DFT results

amorphous SiO2 film surface with an areal OH density of 4.1/nm², reaction O-H* + Ru(EtCp)2 → O-Ru(EtCp)* + EtCpH (Ru(EtCp)2 = bis(ethylcyclopentadienyl)ruthenium) at a full inhibitor layer of tris(dimethylamino)(methyl)silane (bound by SiMe(NMe2)3 + H* → SiC5H15N2* + C2H7N; 1.4 per nm²), less one molecule per cell,, 1.45 nm² surface unit cell, gas-phase pressure of 10 Pa by transition-state theory on optB88-vdW//r2SCAN+rVV10 (remark: not checked against measurements; one patch of a glass that a learned potential made; the product can fall back, so it assumes a further step that takes 1 s; the slab has a lower form; with estimated vibrations) -> log10 of the site-normalised net rate (s⁻¹) at 150 °C, parallel reactions not considered -9.6, log10 of the site-normalised net rate (s⁻¹) at 250 °C, parallel reactions not considered -7.6, log10 of the site-normalised net rate (s⁻¹) at 350 °C, parallel reactions not considered -8.6
bare Ru(0001) surface, reaction [C2H5O]* + Ru(dmbd)(CO)3 → [C2H5O]Ru(dmbd)(CO)2* + CO (Ru(dmbd)(CO)3 = tricarbonyl(2,3-dimethylbutadiene)ruthenium) at a full inhibitor layer of ethanol (bound by EtOH → C2H5O* + ½ H2; 5.7 per nm²), less one molecule per cell,, 1.57 nm² surface unit cell, gas-phase pressure of 10 Pa by transition-state theory on rev-vdW-DF2//r2SCAN+rVV10 (remark: not checked against measurements; from a constrained structure, not a true saddle; the top may be a constrained point on the way into the layer; with estimated vibrations) -> log10 of the site-normalised net rate (s⁻¹) at 150 °C, parallel reactions not considered -16.0, log10 of the site-normalised net rate (s⁻¹) at 250 °C, parallel reactions not considered -13.5, log10 of the site-normalised net rate (s⁻¹) at 350 °C, parallel reactions not considered -11.7
bare W(110) surface, reaction HfCp(NMe2)3 → Hf(C5H5)(NMe2)2* + NMe2* (HfCp(NMe2)3 = (cyclopentadienyl)tris(dimethylamido)hafnium) at a full inhibitor layer of methanethiol (bound by MeSH → CH3S* + ½ H2; 8.1 per nm²), 1.48 nm² surface unit cell, gas-phase pressure of 10 Pa by transition-state theory on optB88-vdW//r2SCAN+rVV10 (remark: not checked against measurements; a surface atom is drawn up, over an unknown barrier; from a constrained structure, not a true saddle; the final products' energy is unknown; with estimated vibrations) -> log10 of the site-normalised net rate (s⁻¹) at 150 °C, parallel reactions not considered -65.6, log10 of the site-normalised net rate (s⁻¹) at 250 °C, parallel reactions not considered -54.4, log10 of the site-normalised net rate (s⁻¹) at 350 °C, parallel reactions not considered -46.8
amorphous Al2O3 film surface with an areal OH density of 7.2/nm², reaction O-H* + Ru(EtCp)2 → O-Ru(EtCp)* + EtCpH (Ru(EtCp)2 = bis(ethylcyclopentadienyl)ruthenium) at a full inhibitor layer of aniline (bound by aniline + OH* → C6H6N* + H2O; 4.5 per nm²), less one molecule per cell,, 1.11 nm² surface unit cell, gas-phase pressure of 10 Pa by transition-state theory on r2SCAN+rVV10 (remark: not checked against measurements; a surface atom is drawn up, over an unknown barrier; crowded by its periodic images; from a constrained structure, not a true saddle; one patch of a glass that a learned potential made; the final products' energy is unknown; the slab has a lower form; with estimated vibrations) -> log10 of the site-normalised net rate (s⁻¹) at 150 °C, parallel reactions not considered -51.0, log10 of the site-normalised net rate (s⁻¹) at 250 °C, parallel reactions not considered -41.7, log10 of the site-normalised net rate (s⁻¹) at 350 °C, parallel reactions not considered -35.4
amorphous HfO2 film surface with an areal OH density of 6.7/nm², reaction O-H* + HfCp2Cl2 → O-Hf(C5H5)2Cl* + HCl (HfCp2Cl2 = dichlorobis(cyclopentadienyl)hafnium) at a full inhibitor layer of (dimethylamino)trimethylsilane (bound by SiMe3(NMe2) + H* → SiC3H9* + C2H7N; 2.5 per nm²), less one molecule per cell,, 1.19 nm² surface unit cell, gas-phase pressure of 10 Pa by transition-state theory on HSE06-D3(BJ)//r2SCAN+rVV10 (remark: not checked against measurements; from a constrained structure, not a true saddle; one patch of a glass that a learned potential made; with estimated vibrations) -> log10 of the site-normalised net rate (s⁻¹) at 150 °C, parallel reactions not considered -4.2, log10 of the site-normalised net rate (s⁻¹) at 250 °C, parallel reactions not considered -2.6, log10 of the site-normalised net rate (s⁻¹) at 350 °C, parallel reactions not considered -2.2
amorphous Si3N4 with 4.3×10¹⁴ cm⁻² NH2 and 4.3×10¹⁴ cm⁻² NH, reaction N-H* + Ru(dmbd)(CO)3 → N-Ru(CO)3(dmbd·H)* (Ru(dmbd)(CO)3 = tricarbonyl(2,3-dimethylbutadiene)ruthenium), 1.16 nm² surface unit cell, gas-phase pressure of 10 Pa by transition-state theory on ωB97M-V//r2SCAN+rVV10 (remark: r2SCAN+rVV10 missed its lab check on sticking probabilities; a lower path may exist; its edge-sharing tetrahedra may be unusually reactive; one patch of a glass that a learned potential made; the product can fall back, so it assumes a further step that takes 1 s; the slab has a lower form; with estimated vibrations) -> log10 of the site-normalised net rate (s⁻¹) at 150 °C, parallel reactions not considered -21.3, log10 of the site-normalised net rate (s⁻¹) at 250 °C, parallel reactions not considered -19.8, log10 of the site-normalised net rate (s⁻¹) at 350 °C, parallel reactions not considered -18.8, log10 of the site-normalised net rate (s⁻¹) at 450 °C, parallel reactions not considered -18.0
bare Cu(111) surface, reaction Ru(tmm)(CO)3 → Ru(tmm)(CO)2* + CO* (Ru(tmm)(CO)3 = tricarbonyl(trimethylenemethane)ruthenium) at a full inhibitor layer of iodoethane (bound by EtI → C2H5* + I*; 2.7 per nm²), less one molecule per cell,, 1.48 nm² surface unit cell, gas-phase pressure of 10 Pa by transition-state theory on r2SCAN+rVV10 (remark: not checked against measurements; the inhibitors move aside, over an unknown barrier; the product can fall back, so it assumes a further step that takes 1 s; with estimated vibrations) -> log10 of the site-normalised net rate (s⁻¹) at 150 °C, parallel reactions not considered -0.6, log10 of the site-normalised net rate (s⁻¹) at 250 °C, parallel reactions not considered -3.0, log10 of the site-normalised net rate (s⁻¹) at 350 °C, parallel reactions not considered -4.6
bare TiN(100) slab, reaction [C4H9S]* + Hf(NMe2)4 → NMe2* + [C4H9S]Hf(NMe2)3 (Hf(NMe2)4 = tetrakis(dimethylamido)hafnium) at a full inhibitor layer of butanethiol (bound by BuSH → C4H9S* + ½ H2; 5.6 per nm²), 1.78 nm² surface unit cell, gas-phase pressure of 10 Pa by transition-state theory on rev-vdW-DF2//r2SCAN+rVV10 (remark: not checked against measurements; from a constrained structure, not a true saddle; its electronic state is in doubt; the final products' energy is unknown; the reference layer relaxed to a lower form; with estimated vibrations) -> log10 of the site-normalised net rate (s⁻¹) at 150 °C, parallel reactions not considered -87.5, log10 of the site-normalised net rate (s⁻¹) at 250 °C, parallel reactions not considered -72.2, log10 of the site-normalised net rate (s⁻¹) at 350 °C, parallel reactions not considered -61.8